[DFT (r2SCAN)] Hf4CrZn3 in P4/mmm: DOS at the Fermi level (SOC included) = 0.49 per eV per atom, cohesive energy including spin-orbit coupling = 4.15 eV/atom
[r2SCAN+rVV10] AuAg8Te6 in R-3: DOS at the Fermi level (SOC included) = 0.37 per eV per atom
[DFT (r2SCAN)] Au2EuCaGe2 in Imm2: DOS at the Fermi level (SOC included) = 0.42 per eV per atom
[DFT (r2SCAN)] IrCuCsS3 in P21/m: DOS at the Fermi level (SOC included) = 0.34 per eV per atom
[DFT (r2SCAN)] Zr5Al2Te2 in Cmce: DOS at the Fermi level (SOC included) = 0.43 per eV per atom
[r2SCAN+rVV10] Ba3Au2As4 in C2/m: DOS at the Fermi level (SOC included) = 0.09 per eV per atom
[DFT (r2SCAN)] Au2NaO4 in I41/a: DOS at the Fermi level (SOC included) = 0.35 per eV per atom
[DFT (r2SCAN)] TiZn2Sn in P4/mmm: DOS at the Fermi level (SOC included) = 0.30 per eV per atom
[DFT (r2SCAN)] InIrTi2 in P4/mmm: DOS at the Fermi level (SOC included) = 0.83 per eV per atom
[DFT (r2SCAN)] Ga6Mn2Hf3 in Pmmn: DOS at the Fermi level (SOC included) = 0.50 per eV per atom
[DFT (r2SCAN)] YRuIrGe2 in I-4m2: DOS at the Fermi level (SOC included) = 0.34 per eV per atom
[DFT (r2SCAN)] PtCoLa2Ge4 in Amm2: DOS at the Fermi level (SOC included) = 0.41 per eV per atom